Computed values

compound, symmetry, method, electron effective mass me* along the a direction [m_e], electron effective mass along b [m_e], me* along c [m_e]
orthorhombic AlInSeS2, No. 36, r²SCAN+rVV10, 0.30, 0.33, 0.35